Computed values

Ba1 Mg2 O7 Si2 (C2/c, no. 15)
functional: r2SCAN
remark: without LO-TO splitting
highest zone-center phonon: 1041 cm⁻¹

HoNiBi (F-43m)
functional: r2SCAN
mean phonon frequency (Ho): 111 cm-1
mean phonon frequency (Ni): 156 cm-1
mean phonon frequency (Bi): 102 cm-1

Ba2Bi2O5 (P21/c)
functional: r2SCAN
highest polar longitudinal frequency: 625 cm-1

InAlN2 (Pmc21), holes
functional: r2SCAN with spin–orbit coupling
highest power factor over relaxation time (300 K): 8.0 ×10¹⁰ W/(m K² s)
highest power factor over relaxation time (600 K): 22 ×10¹⁰ W/(m K² s)
highest power factor over relaxation time (900 K): 44 ×10¹⁰ W/(m K² s)

indium aluminum phosphide InAl₃P₄ (P4̄3m, no. 215)
functional: r2SCAN
static dielectric constant: 10

Cd2 S1 Te1 (P4̄m2, no. 115)
functional: r2SCAN+rVV10
isochoric specific heat at 298 K: 0.248 J/(g K)

Mn1 Ni1 O7 P2 (C2, no. 5)
functional: r2SCAN+U
highest mode slope: 5.3 cm-1/GPa
highest mode Gruneisen parameter: 0.65
least Gruneisen parameter of modes from 50 cm-1: -0.8
bulk modulus: 135 GPa

Y2OS2 (P21/c), holes
functional: r2SCAN with spin–orbit coupling
Seebeck coefficient at 900 K (doping 1e+18 per cm³): 735 μV/K
Seebeck coefficient at 900 K (doping 1e+19 per cm³): 537 μV/K
Seebeck coefficient at 900 K (doping 1e+20 per cm³): 342 μV/K
Seebeck coefficient at 900 K (doping 1e+21 per cm³): 166 μV/K

Al1 As1 S1 Zn1 (R3m, no. 160)
functional: r2SCAN
refractive indices for light polarised (across c): 2.604
refractive indices for light polarised (along c): 2.590

tetragonal CsAuI₃ perovskite, n-type conduction
functional: HSE06 with spin–orbit coupling
Seebeck coefficient at 300 K (doping 1e+18 per cm³): -504 μV/K
Seebeck coefficient at 300 K (doping 1e+19 per cm³): -306 μV/K
Seebeck coefficient at 300 K (doping 1e+20 per cm³): -116 μV/K
Seebeck coefficient at 300 K (doping 1e+21 per cm³): -22 μV/K

pyrite-type palladium pernitride (Pa3̄, no. 205)
functional: r2SCAN
mean phonon frequency (Pd): 148 cm-1
mean phonon frequency (N): 557 cm-1

calcium chromium nitride Ca₃CrN₄ (Pnma, no. 62), hole transport
functional: HSE06 with spin–orbit coupling
Seebeck coefficient at 900 K (doping 1e+18 per cm³): 721 μV/K
Seebeck coefficient at 900 K (doping 1e+19 per cm³): 523 μV/K
Seebeck coefficient at 900 K (doping 1e+20 per cm³): 326 μV/K
Seebeck coefficient at 900 K (doping 1e+21 per cm³): 143 μV/K